ScMgCo₄ in F4̄3m, #216 by r2SCAN -> plasma frequency 4.56 eV, rms Fermi velocity 3.21 ×10⁵ m/s, resistivity times mean free path 9.06 ×10⁻¹⁶ Ω m², spin polarisation of current 31 %
CaCu₂In₃ in Cmcm, #63 by r2SCAN -> plasma frequency 2.91 eV, rms Fermi velocity 5.71 ×10⁵ m/s, resistivity times mean free path 35.5 ×10⁻¹⁶ Ω m², lowest plasma frequency 2.40 eV, highest plasma frequency 3.25 eV, resistivity times mean free path along best axis 31.5 ×10⁻¹⁶ Ω m²
ScRhGe in P4/nmm, #129 by r2SCAN -> plasma frequency 3.12 eV, rms Fermi velocity 3.89 ×10⁵ m/s, resistivity times mean free path 20.6 ×10⁻¹⁶ Ω m², lowest plasma frequency 2.77 eV, highest plasma frequency 3.72 eV, resistivity times mean free path along best axis 16.2 ×10⁻¹⁶ Ω m²
La₂RhPd₃Ge₄ in P4̄m2, #115 by r2SCAN -> plasma frequency 3.98 eV, rms Fermi velocity 4.59 ×10⁵ m/s, resistivity times mean free path 14.9 ×10⁻¹⁶ Ω m², lowest plasma frequency 2.05 eV, highest plasma frequency 4.66 eV, resistivity times mean free path along best axis 11.0 ×10⁻¹⁶ Ω m²
YNi₂Zn₂ in I4/mmm, #139 by r2SCAN -> plasma frequency 4.36 eV, rms Fermi velocity 4.77 ×10⁵ m/s, resistivity times mean free path 12.9 ×10⁻¹⁶ Ω m², lowest plasma frequency 2.82 eV, highest plasma frequency 4.96 eV, resistivity times mean free path along best axis 9.95 ×10⁻¹⁶ Ω m²
Ba₂Mg₄GaSi₃ in P4̄m2, #115 by r2SCAN -> plasma frequency 3.31 eV, rms Fermi velocity 4.92 ×10⁵ m/s, resistivity times mean free path 26.4 ×10⁻¹⁶ Ω m², lowest plasma frequency 1.08 eV, highest plasma frequency 3.98 eV, resistivity times mean free path along best axis 19.0 ×10⁻¹⁶ Ω m²
Pd₈AlSi₂ in C2/m, #12 by r2SCAN -> plasma frequency 4.95 eV, rms Fermi velocity 5.96 ×10⁵ m/s, resistivity times mean free path 12.6 ×10⁻¹⁶ Ω m², lowest plasma frequency 4.40 eV, highest plasma frequency 5.37 eV, resistivity times mean free path along best axis 11.3 ×10⁻¹⁶ Ω m²
Na3BaYb2BiSb2 in Amm2 by r2SCAN+rVV10 -> plasma frequency 0.60 eV, rms Fermi velocity 1.60 ×10⁵ m/s, resistivity times mean free path 437 ×10⁻¹⁶ Ω m², lowest plasma frequency 0.47 eV, highest plasma frequency 0.67 eV, resistivity times mean free path along best axis 334 ×10⁻¹⁶ Ω m²
YZr₇ in Fm3̄m, #225 by r2SCAN -> plasma frequency 5.57 eV, rms Fermi velocity 4.40 ×10⁵ m/s, resistivity times mean free path 7.35 ×10⁻¹⁶ Ω m²
Fe₄Al₃ in I4/mmm, #139 by r2SCAN -> plasma frequency 3.06 eV, rms Fermi velocity 3.64 ×10⁵ m/s, resistivity times mean free path 22.2 ×10⁻¹⁶ Ω m², lowest plasma frequency 2.21 eV, highest plasma frequency 3.41 eV, resistivity times mean free path along best axis 18.6 ×10⁻¹⁶ Ω m²
V₂CoNi in P4/mmm, #123 by r2SCAN -> plasma frequency 5.32 eV, rms Fermi velocity 3.82 ×10⁵ m/s, resistivity times mean free path 6.96 ×10⁻¹⁶ Ω m², lowest plasma frequency 4.71 eV, highest plasma frequency 5.60 eV, resistivity times mean free path along best axis 6.08 ×10⁻¹⁶ Ω m²
Na₃CmF₈ in I4/mmm, #139 by r2SCAN -> plasma frequency 1.07 eV, rms Fermi velocity 1.23 ×10⁵ m/s, resistivity times mean free path 57.0 ×10⁻¹⁶ Ω m², lowest plasma frequency 0.21 eV, highest plasma frequency 1.30 eV, resistivity times mean free path along best axis 38.9 ×10⁻¹⁶ Ω m²